formula, space group, system, theory, remark, defect formation energy E^f for a mid-gap Fermi level [eV]
tetragonal PbO, -, "Sr on the Pb site (Sr(Pb)), at the chemical potential limit most favorable to the defect", r2SCAN+rVV10 with HSE06 band edges, -, 0.71
Cu2CdGeTe2Se2, C2, "N on the Se site (N(Se)), at the chemical potential limit most favorable to the defect", r2SCAN+rVV10 with HSE06 band edges, -, 2.49
GeAs2O4, P2_1/c, "Ga on the Ge site (Ga(Ge)), at the chemical potential limit most favorable to the defect", r2SCAN with HSE06 band edges, -, 0.70
orthorhombic MgGeN2, Pna21, "Ge on Mg's site, in the growth that favours it most", r2SCAN with HSE06 band edges, further charges may be stable, 1.84
HgZn2S3, Fdd2, "N on the S site (N(S)), Wyckoff position 16b at (0.0, 0.26, 0.13), most favourable chemical potential limit for the defect", r2SCAN with HSE06 band edges, -, 3.51
CaSc2S4, Pnma, "Sc vacancy, site 4c at 0.06 0.25 0.39, in the growth that favours it most", r2SCAN with HSE06 band edges, further charges may be stable, 1.71
BaCuScS3, Cmcm, "Eu on the Cu site (Eu(Cu)), at the chemical potential limit most favorable to the defect", r2SCAN with HSE06 band edges, further charges may be stable, 3.08
Cs5Nb2S4Cl9, Immm, "Cs vacancy, site 2a at 0 0 0, in the growth that favours it most", r2SCAN+rVV10 with HSE06 band edges, further charges may be stable, -0.04
Sc2(SeO3)3, P6_3/m, "Li in an interstitial position (Li(i)), at the chemical potential limit most favorable to the defect", r2SCAN with HSE06 band edges, further charges may be stable, 0.85
Ba2SrAs4, Fdd2, "As vacancy (V(As)), Wyckoff position 16b at (0.09, 0.33, 1.0), most favourable chemical potential limit for the defect", r2SCAN+rVV10 with HSE06 band edges, further charges may be stable, 0.90
Cu2CdGeTeS3, Cm, "Te vacancy (V(Te)), at the chemical potential limit most favorable to the defect", r2SCAN with HSE06 band edges, further charges may be stable, 1.35
Cu3P4S3Br3, Pnma, "Te on the Br site (Te(Br)), Wyckoff 8d, x = 0.2, y = 0.05, z = 0.84, at equilibrium with the competing phases the host would decompose into", r2SCAN with HSE06 band edges, -, 1.02
ordered GaAs0.75P0.25, P-43m, "vanadium on the Ga site, at the chemical potential limit most favorable to the defect", r2SCAN with HSE06 band edges, -, 1.69
K2Ag4S3, C2/m, "S self-interstitial (S(i)), at the chemical potential limit most favorable to the defect", r2SCAN with HSE06 band edges, further charges may be stable, 0.87
monoclinic HfO2, P2_1/c, "Ar in an interstitial position (Ar(i)), at the chemical potential limit most favorable to the defect", r2SCAN with HSE06 band edges, -, 6.76
BiCuS2, Pnma, "interstitial H, in the growth that favours it most", r2SCAN+rVV10 with HSE06 band edges, -, 1.34